DFT results

| crystal | symmetry | method | E_mix (ref. SnO2 and GeO2, both P42/mnm) [meV/atom] |
|---|---|---|---|
| ordered Sn0.5Ge0.5O2 | I4_1md | PBEsol | 41.98 |